First-principles data

Compound & System & Theory & Remark & Result \\
\hline
amorphous Ga2O3 & O atom (neighbours Ga at 1.84 Å (which has 4 O), Ga at 1.86 Å (4 O), Ga at 1.98 Å (3 O); 2.16 Å from the defect) at an O vacancy (charge 0; the missing O was bonded to 3 Ga; nearest metals Ga at 1.4 Å, Ga at 1.6 Å, Ga at 2.3 Å, Ga at 3.1 Å and Ga at 3.6 Å), 1 eV broadening, energy scale calibrated to ZnO's measured peak & LAK with a full core hole on r2SCAN geometries & such values missed their lab check; a learned potential made the glass & O K-edge XANES onset energy at σ = 0.25 Mb 532.56 eV; centre of gravity of the oxygen K-edge X-ray absorption spectrum over 528–548 eV 538.76 eV; oxygen K-edge absorption peak energy (1st of 2 peaks) 534.5 eV; O K-edge XAS peak position (peak 2 of 2) 538.2 eV \\
amorphous In-Ga oxide (In:Ga = 1:2) & O atom (neighbours Ga at 1.84 Å (which has 4 O), Ga at 1.92 Å (5 O), Ga at 1.98 Å (6 O)), defect-free, quenched sample 4, 1 eV broadening, energy scale calibrated to ZnO's measured peak & r2SCAN with half a core hole & such values missed their lab check; a learned potential made the glass & O K-edge XANES onset energy at σ = 0.25 Mb 532.95 eV; centre of gravity of the oxygen K-edge X-ray absorption spectrum over 528–548 eV 539.39 eV; oxygen K-edge absorption peak energy (1st of 3 peaks) 535.0 eV; O K-edge XAS peak position (peak 2 of 3) 541.0 eV; O K-edge XANES peak position (peak 3 of 3) 545.0 eV \\
amorphous InZnO_x (In/Zn = 1/3) & O atom (neighbours Zn at 1.81 Å (which has 3 O), Zn at 1.88 Å (4 O), Zn at 2.06 Å (4 O), Zn at 2.07 Å (4 O); 2.76 Å from the defect) at an O vacancy (charge +2; the missing O was bonded to 1 In and 3 Zn; nearest metals Zn at 2.4 Å, In at 2.4 Å, Zn at 2.5 Å, Zn at 2.7 Å and Zn at 2.9 Å), broadening of 1 eV, energy axis shifted so the ZnO peak matches experiment & r2SCAN with a full core hole & such values missed their lab check; a learned potential made the glass & O K-edge XANES onset energy at σ = 0.25 Mb 531.69 eV; centre of gravity of the oxygen K-edge X-ray absorption spectrum over 528–548 eV 538.67 eV; oxygen K-edge absorption peak energy (1st of 2 peaks) 536.1 eV; O K-edge XAS peak position (peak 2 of 2) 541.9 eV \\
amorphous GaZnO_x (Ga/Zn = 1/5) & O atom (neighbours Ga at 1.84 Å (which has 4 O), Zn at 1.99 Å (5 O), Zn at 1.99 Å (4 O), Zn at 2.11 Å (5 O)), defect-free, melt-quenched sample 3, broadened by 1 eV, energy scale aligned to the experimental peak of ZnO & LAK with a full core hole on r2SCAN geometries & such values missed their lab check; a learned potential made the glass & O K-edge XANES onset energy at σ = 0.25 Mb 532.41 eV; centre of gravity of the oxygen K-edge X-ray absorption spectrum over 528–548 eV 538.75 eV; oxygen K-edge absorption peak energy (1st of 3 peaks) 534.6 eV; O K-edge XAS peak position (peak 2 of 3) 540.8 eV; O K-edge XANES peak position (peak 3 of 3) 546.8 eV \\
non-crystalline In–Ga–Zn oxide with [In]:[Ga]:[Zn] = 5:1:3 & hydroxyl's O at interstitial H (charge +1) & LAK with a full core hole on r2SCAN geometries & such values missed their lab check; a learned potential made the glass; some sites aren't minima in HSE06; some sites include a lasting rearrangement of the glass & 25-site average of the O K-shell photoabsorption threshold E$_{th}$ (0.25 Mb crossing, 1 eV smearing, calibrated to the experimental ZnO peak position) 533.34 eV; O K-edge onset (σ = 0.25 Mb, 1 eV broadening, calibrated to expt. ZnO peak, min. of 25 sites) 532.47 eV; onset energy E$_{onset}$ of the O K absorption edge at 0.25 Mb (largest of 25 site values, 1 eV broadening, calibrated against the measured ZnO peak) 533.99 eV; SD (1σ) of the O K-edge XANES onset energy over 25 sites 0.43 eV; site-averaged oxygen K-edge X-ray absorption onset for the 8 atoms bound to 2 indium and 1 zinc (taken at 0.25 Mb after 1 eV broadening and calibration to the experimental peak of ZnO) 533.27 eV; arithmetic mean of the oxygen K-edge onsets of the 7 sites whose bonding environment is 3 In (defined at 0.25 Mb, 1 eV spectral broadening, energy axis calibrated with the measured ZnO peak) 533.01 eV \\
amorphous GaZnO_x (Ga/Zn = 1/1) & O atom (neighbours Ga at 1.83 Å (which has 4 O), Ga at 1.85 Å (4 O), Zn at 2.05 Å (4 O)), defect-free, melt-quenched sample 3, broadened by 1 eV, energy scale aligned to the experimental peak of ZnO & r2SCAN with a full core hole & such values missed their lab check; a learned potential made the glass & O K-edge XANES onset energy at σ = 0.25 Mb 532.69 eV; centre of gravity of the oxygen K-edge X-ray absorption spectrum over 528–548 eV 538.69 eV; photon energy at the only peak of the oxygen K-edge X-ray absorption spectrum 535.1 eV \\
non-crystalline In–Ga–Zn oxide with [In]:[Ga]:[Zn] = 1:3:2 & O atom (of a hydroxyl; neighbours Ga at 2.01 Å (which has 5 O), Zn at 2.14 Å (4 O), In at 2.33 Å (6 O); H at 0.985 Å; 0.98 Å from the defect) at interstitial H (charge +1; as a hydroxyl; nearest metals Ga at 2.5 Å, Zn at 2.7 Å, In at 2.8 Å, Ga at 3.4 Å and Ga at 3.4 Å), broadening of 1 eV, energy axis shifted so the ZnO peak matches experiment & r2SCAN with a full core hole & such values missed their lab check; a learned potential made the glass & O K-edge XANES onset energy at σ = 0.25 Mb 533.80 eV; centre of gravity of the oxygen K-edge X-ray absorption spectrum over 528–548 eV 539.14 eV; oxygen K-edge absorption peak energy (1st of 3 peaks) 536.1 eV; O K-edge XAS peak position (peak 2 of 3) 537.4 eV; O K-edge XANES peak position (peak 3 of 3) 542.8 eV \\
amorphous InZnO_x (In/Zn = 5/1) & O atom (neighbours Zn at 1.98 Å (which has 4 O), In at 2.14 Å (5 O), In at 2.15 Å (6 O), In at 2.39 Å (5 O)), defect-free, melt-quenched sample 3, broadened by 1 eV, energy scale aligned to the experimental peak of ZnO & LAK with a full core hole on r2SCAN geometries & such values missed their lab check; a learned potential made the glass & O K-edge XANES onset energy at σ = 0.25 Mb 531.22 eV; centre of gravity of the oxygen K-edge X-ray absorption spectrum over 528–548 eV 538.36 eV; oxygen K-edge absorption peak energy (1st of 4 peaks) 533.2 eV; O K-edge XAS peak position (peak 2 of 4) 535.3 eV; O K-edge XANES peak position (peak 3 of 4) 538.4 eV; photon energy of the 4th of 4 absorption maxima at the oxygen K edge 543.2 eV \\
amorphous InGaO_x (In/Ga = 3/1) & O atom (neighbours Ga at 1.89 Å (which has 4 O), Ga at 1.97 Å (4 O), In at 2.23 Å (6 O), In at 2.43 Å (5 O); 3.97 Å from the defect) at an O vacancy (charge +2; the missing O was bonded to 2 In and 2 Ga; nearest metals Ga at 2.0 Å, Ga at 2.1 Å, In at 2.6 Å, In at 2.7 Å and In at 3.6 Å), broadening of 1 eV, energy axis shifted so the ZnO peak matches experiment & r2SCAN with a full core hole & such values missed their lab check; a learned potential made the glass & O K-edge XANES onset energy at σ = 0.25 Mb 532.60 eV; centre of gravity of the oxygen K-edge X-ray absorption spectrum over 528–548 eV 538.31 eV; oxygen K-edge absorption peak energy (1st of 2 peaks) 534.5 eV; O K-edge XAS peak position (peak 2 of 2) 539.2 eV \\
amorphous InZnO_x (In/Zn = 1/5) & O atom (of a hydroxyl; neighbours Zn at 2.04 Å (which has 4 O), Zn at 2.06 Å (4 O), In at 2.47 Å (6 O); H at 0.989 Å; 0.99 Å from the defect) at interstitial H (charge +1; as a hydroxyl; nearest metals Zn at 2.4 Å, Zn at 2.4 Å, Zn at 2.5 Å, In at 2.7 Å and Zn at 2.7 Å), broadening of 1 eV, energy axis shifted so the ZnO peak matches experiment & r2SCAN with a full core hole & such values missed their lab check; a learned potential made the glass & O K-edge XANES onset energy at σ = 0.25 Mb 533.13 eV; centre of gravity of the oxygen K-edge X-ray absorption spectrum over 528–548 eV 539.48 eV; oxygen K-edge absorption peak energy (1st of 3 peaks) 535.4 eV; O K-edge XAS peak position (peak 2 of 3) 538.7 eV; O K-edge XANES peak position (peak 3 of 3) 547.1 eV \\
amorphous GaZnO_x (Ga/Zn = 2/1) & O atom (neighbours Ga at 1.80 Å (which has 4 O), Zn at 1.90 Å (4 O), Zn at 1.97 Å (5 O)), defect-free, melt-quenched sample 7, broadened by 1 eV, energy scale aligned to the experimental peak of ZnO & r2SCAN with half a core hole & such values missed their lab check; a learned potential made the glass & O K-edge XANES onset energy at σ = 0.25 Mb 532.21 eV; centre of gravity of the oxygen K-edge X-ray absorption spectrum over 528–548 eV 539.53 eV; oxygen K-edge absorption peak energy (1st of 2 peaks) 534.0 eV; O K-edge XAS peak position (peak 2 of 2) 537.0 eV \\
non-crystalline In–Ga–Zn oxide with [In]:[Ga]:[Zn] = 3:1:1 & O atom (neighbours Zn at 1.87 Å (which has 4 O), Ga at 1.92 Å (6 O), In at 2.03 Å (6 O)), defect-free, melt-quenched sample 8, broadened by 1 eV, energy scale aligned to the experimental peak of ZnO & LAK with a full core hole on r2SCAN geometries & such values missed their lab check; a learned potential made the glass & O K-edge XANES onset energy at σ = 0.25 Mb 531.91 eV; centre of gravity of the oxygen K-edge X-ray absorption spectrum over 528–548 eV 538.70 eV; oxygen K-edge absorption peak energy (1st of 4 peaks) 534.0 eV; O K-edge XAS peak position (peak 2 of 4) 537.2 eV; O K-edge XANES peak position (peak 3 of 4) 539.5 eV; photon energy of the 4th of 4 absorption maxima at the oxygen K edge 541.0 eV \\
non-crystalline In–Ga–Zn oxide with [In]:[Ga]:[Zn] = 2:2:1 & O atom (neighbours In at 2.02 Å (which has 5 O), In at 2.11 Å (6 O), In at 2.15 Å (6 O)), defect-free, melt-quenched sample 8, broadened by 1 eV, energy scale aligned to the experimental peak of ZnO & r2SCAN with half a core hole & such values missed their lab check; a learned potential made the glass & O K-edge XANES onset energy at σ = 0.25 Mb 530.90 eV; centre of gravity of the oxygen K-edge X-ray absorption spectrum over 528–548 eV 538.15 eV; oxygen K-edge absorption peak energy (1st of 3 peaks) 533.5 eV; O K-edge XAS peak position (peak 2 of 3) 537.7 eV; O K-edge XANES peak position (peak 3 of 3) 543.9 eV \\
amorphous InZnO_x (In/Zn = 1/1) & O atom (neighbours In at 2.09 Å (which has 5 O), Zn at 2.11 Å (5 O), In at 2.12 Å (5 O), In at 2.19 Å (6 O)), defect-free, melt-quenched sample 6, broadened by 1 eV, energy scale aligned to the experimental peak of ZnO & LAK with a full core hole on r2SCAN geometries & such values missed their lab check; a learned potential made the glass & O K-edge XANES onset energy at σ = 0.25 Mb 531.94 eV; centre of gravity of the oxygen K-edge X-ray absorption spectrum over 528–548 eV 538.33 eV; oxygen K-edge absorption peak energy (1st of 3 peaks) 534.5 eV; O K-edge XAS peak position (peak 2 of 3) 537.0 eV; O K-edge XANES peak position (peak 3 of 3) 539.7 eV \\
non-crystalline In–Ga–Zn oxide with [In]:[Ga]:[Zn] = 1:3:6 & O atom (neighbours Zn at 1.87 Å (which has 4 O), Zn at 1.97 Å (4 O), Zn at 2.03 Å (4 O), In at 2.23 Å (5 O); 3.72 Å from the defect) at an O vacancy (charge +2; the missing O was bonded to 1 In and 3 Zn; nearest metals Zn at 2.0 Å, Zn at 2.0 Å, In at 2.4 Å, Zn at 2.5 Å and Zn at 2.9 Å), broadening of 1 eV, energy axis shifted so the ZnO peak matches experiment & LAK with a full core hole on r2SCAN geometries & such values missed their lab check; a learned potential made the glass & O K-edge XANES onset energy at σ = 0.25 Mb 531.72 eV; centre of gravity of the oxygen K-edge X-ray absorption spectrum over 528–548 eV 538.61 eV; oxygen K-edge absorption peak energy (1st of 4 peaks) 533.8 eV; O K-edge XAS peak position (peak 2 of 4) 535.8 eV; O K-edge XANES peak position (peak 3 of 4) 537.7 eV; photon energy of the 4th of 4 absorption maxima at the oxygen K edge 543.1 eV \\
amorphous GaZnO_x (Ga/Zn = 1/2) & O atom (neighbours Ga at 1.83 Å (which has 4 O), Ga at 1.84 Å (4 O), Zn at 2.13 Å (4 O); 3.5 Å from the defect) at an O vacancy (charge +2; the missing O was bonded to 1 Ga and 2 Zn; nearest metals Ga at 1.9 Å, Zn at 2.6 Å, Zn at 3.0 Å, Ga at 3.0 Å and Zn at 3.6 Å), broadening of 1 eV, energy axis shifted so the ZnO peak matches experiment & LAK with a full core hole on r2SCAN geometries & such values missed their lab check; a learned potential made the glass & O K-edge XANES onset energy at σ = 0.25 Mb 532.11 eV; centre of gravity of the oxygen K-edge X-ray absorption spectrum over 528–548 eV 538.50 eV; oxygen K-edge absorption peak energy (1st of 4 peaks) 534.1 eV; O K-edge XAS peak position (peak 2 of 4) 535.8 eV; O K-edge XANES peak position (peak 3 of 4) 540.0 eV; photon energy of the 4th of 4 absorption maxima at the oxygen K edge 541.5 eV \\
non-crystalline In–Ga–Zn oxide with [In]:[Ga]:[Zn] = 3:1:2 & O atom (neighbours Ga at 1.89 Å (which has 4 O), Zn at 2.06 Å (6 O), Ga at 2.12 Å (5 O), In at 2.14 Å (5 O)), defect-free, melt-quenched sample 6, broadened by 1 eV, energy scale aligned to the experimental peak of ZnO & r2SCAN with a full core hole & such values missed their lab check; a learned potential made the glass & O K-edge XANES onset energy at σ = 0.25 Mb 532.28 eV; centre of gravity of the oxygen K-edge X-ray absorption spectrum over 528–548 eV 538.75 eV; oxygen K-edge absorption peak energy (1st of 3 peaks) 535.3 eV; O K-edge XAS peak position (peak 2 of 3) 537.7 eV; O K-edge XANES peak position (peak 3 of 3) 546.0 eV \\
low-density a-InGaZnO$_4$ (ρ = 4.75 g/cm³) & O atom (of a hydroxyl; neighbours Ga at 2.04 Å (which has 5 O), In at 2.26 Å (5 O), In at 2.42 Å (6 O); H at 0.976 Å; 0.98 Å from the defect) at interstitial H (charge +1; as a hydroxyl; nearest metals Ga at 2.5 Å, In at 2.8 Å, In at 2.9 Å, In at 3.0 Å and In at 3.0 Å), broadening of 1 eV, energy axis shifted so the ZnO peak matches experiment & LAK with a full core hole on r2SCAN geometries & such values missed their lab check; a learned potential made the glass; includes a lasting rearrangement of the glass & O K-edge XANES onset energy at σ = 0.25 Mb 533.70 eV; centre of gravity of the oxygen K-edge X-ray absorption spectrum over 528–548 eV 539.51 eV; oxygen K-edge absorption peak energy (1st of 2 peaks) 536.7 eV; O K-edge XAS peak position (peak 2 of 2) 545.1 eV \\
non-crystalline In–Ga–Zn oxide with [In]:[Ga]:[Zn] = 2:3:1 & O atom (neighbours Ga at 1.85 Å (which has 5 O), Ga at 1.87 Å (5 O), In at 2.21 Å (5 O)), defect-free, melt-quenched sample 8, broadened by 1 eV, energy scale aligned to the experimental peak of ZnO & LAK with a full core hole on r2SCAN geometries & such values missed their lab check; a learned potential made the glass & O K-edge XANES onset energy at σ = 0.25 Mb 532.31 eV; centre of gravity of the oxygen K-edge X-ray absorption spectrum over 528–548 eV 538.73 eV; oxygen K-edge absorption peak energy (1st of 3 peaks) 534.3 eV; O K-edge XAS peak position (peak 2 of 3) 539.2 eV; O K-edge XANES peak position (peak 3 of 3) 545.8 eV \\
non-crystalline In–Ga–Zn oxide with [In]:[Ga]:[Zn] = 3:2:1 & O atom (neighbours Ga at 1.83 Å (which has 5 O), In at 2.07 Å (5 O), In at 2.13 Å (6 O)), defect-free, melt-quenched sample 7, broadened by 1 eV, energy scale aligned to the experimental peak of ZnO & LAK with a full core hole on r2SCAN geometries & such values missed their lab check; a learned potential made the glass & O K-edge XANES onset energy at σ = 0.25 Mb 531.59 eV; centre of gravity of the oxygen K-edge X-ray absorption spectrum over 528–548 eV 538.59 eV; oxygen K-edge absorption peak energy (1st of 3 peaks) 534.3 eV; O K-edge XAS peak position (peak 2 of 3) 537.8 eV; O K-edge XANES peak position (peak 3 of 3) 544.5 eV \\
amorphous InGaO_x (In/Ga = 2/1) & O atom (neighbours Ga at 1.98 Å (which has 6 O), In at 2.10 Å (6 O), In at 2.14 Å (6 O)), defect-free, melt-quenched sample 2, broadened by 1 eV, energy scale aligned to the experimental peak of ZnO & r2SCAN with a full core hole & such values missed their lab check; a learned potential made the glass & O K-edge XANES onset energy at σ = 0.25 Mb 531.05 eV; centre of gravity of the oxygen K-edge X-ray absorption spectrum over 528–548 eV 538.40 eV; oxygen K-edge absorption peak energy (1st of 4 peaks) 533.6 eV; O K-edge XAS peak position (peak 2 of 4) 537.4 eV; O K-edge XANES peak position (peak 3 of 4) 540.0 eV; photon energy of the 4th of 4 absorption maxima at the oxygen K edge 545.7 eV \\
non-crystalline In–Ga–Zn oxide with [In]:[Ga]:[Zn] = 1:4:1 & O atom (neighbours Ga at 1.82 Å (which has 4 O), Ga at 1.88 Å (5 O), Zn at 2.06 Å (5 O)), defect-free, melt-quenched sample 8, broadened by 1 eV, energy scale aligned to the experimental peak of ZnO & LAK with a full core hole on r2SCAN geometries & such values missed their lab check; a learned potential made the glass & O K-edge XANES onset energy at σ = 0.25 Mb 532.21 eV; centre of gravity of the oxygen K-edge X-ray absorption spectrum over 528–548 eV 538.78 eV; oxygen K-edge absorption peak energy (1st of 2 peaks) 535.0 eV; O K-edge XAS peak position (peak 2 of 2) 538.1 eV \\
amorphous InZnO_x (In/Zn = 2/1) & O atom (of a hydroxyl; neighbours In at 2.07 Å (which has 5 O), In at 2.15 Å (6 O); H at 0.989 Å; 0.99 Å from the defect) at interstitial H (charge +1; as a hydroxyl; nearest metals Zn at 2.4 Å, In at 2.6 Å, In at 2.7 Å, In at 2.7 Å and Zn at 3.0 Å), broadening of 1 eV, energy axis shifted so the ZnO peak matches experiment & LAK with a full core hole on r2SCAN geometries & such values missed their lab check; a learned potential made the glass; includes a lasting rearrangement of the glass & O K-edge XANES onset energy at σ = 0.25 Mb 533.76 eV; centre of gravity of the oxygen K-edge X-ray absorption spectrum over 528–548 eV 539.21 eV; photon energy at the only peak of the oxygen K-edge X-ray absorption spectrum 538.1 eV \\
non-crystalline In–Ga–Zn oxide with [In]:[Ga]:[Zn] = 2:1:3 & O atom (neighbours Zn at 1.94 Å (which has 5 O), Zn at 1.95 Å (4 O), Zn at 1.98 Å (4 O), Ga at 2.24 Å (5 O)), defect-free, melt-quenched sample 5, broadened by 1 eV, energy scale aligned to the experimental peak of ZnO & LAK with a full core hole on r2SCAN geometries & such values missed their lab check; a learned potential made the glass & O K-edge XANES onset energy at σ = 0.25 Mb 531.91 eV; centre of gravity of the oxygen K-edge X-ray absorption spectrum over 528–548 eV 538.51 eV; oxygen K-edge absorption peak energy (1st of 2 peaks) 534.5 eV; O K-edge XAS peak position (peak 2 of 2) 541.9 eV \\